Computed values

Compound, Case, Theory, Remark, Result
a shorted capacitor of wurtzite Al0.67Sc0.33N (0001) between Ti-ended TiN(111) electrodes, "8 cation planes thick, ordered alloy with zigzag chains of the rarer cation, rock-salt TiN strained to fit the film, single domain, with Al in place of the metal of the electrode's first plane at its top interface, polarized toward the top interface, planes counted from the interface that the polarization points away from", r²SCAN+rVV10, not checked against measurements; the electrode is strained by up to 5.6%, Fermi-level density of states of cation layer 7 0.0031 per eV per cation; Fermi-level density of states of cation layer 8 0.021 per eV per cation
"short-circuited metal-insulator-metal stack (metal: Pt(111), insulator: wurtzite Al₀.₆₇Sc₀.₃₃N(0001))", "8 cation planes thick, ordered alloy with zigzag chains of the rarer cation, fcc Pt strained to fit the film, single domain, with 1/3 F added for each outermost cation at its top interface, polarized toward the top interface, planes counted from the interface that the polarization points away from", r²SCAN+rVV10, not checked against measurements, Fermi-level density of states of cation layer 7 0.0015 per eV per cation; Fermi-level density of states of cation layer 8 0.032 per eV per cation
ferroelectric Pca2_1 HfO₂(001) film sandwiched between Pt(110) electrodes under short-circuit conditions, "8 cation planes thick, fcc Pt strained to fit the film, abrupt single-domain model, polarization counted from cubic fluorite, polarized from bottom to top, with one O moved from the film's outermost layer into the electrode at the bottom interface, one per 79 Å², neutral cell, planes counted from the interface that the polarization points away from", r²SCAN+rVV10, not checked against measurements; the electrode is strained by up to 6.2%; an electrode reconstructed; the defect may be spread over several sites, Fermi-level density of states of cation layer 7 0.0032 per eV per cation; Fermi-level density of states of cation layer 8 0.043 per eV per cation
"MFM capacitor at 0 V (ferroelectric: tetragonal P4mm BaTiO₃ (001), both electrodes: Pt (001))", "film 17 cation planes thick, BaO-terminated on both sides, -3% biaxial strain, fcc Pt electrodes strained to fit the film, abrupt interfaces and a single domain, plane 1 next to the interface P points away from", r²SCAN+rVV10, not checked against measurements, Fermi-level density of states of cation layer 7 3.4e-07 per eV per cation; Fermi-level density of states of cation layer 8 2.3e-06 per eV per cation; Fermi-level density of states of cation layer 9 2.3e-08 per eV per cation; Fermi-level density of states of cation layer 10 1.1e-06 per eV per cation; Fermi-level density of states of cation layer 11 3.4e-08 per eV per cation; Fermi-level density of states of cation layer 12 1.5e-05 per eV per cation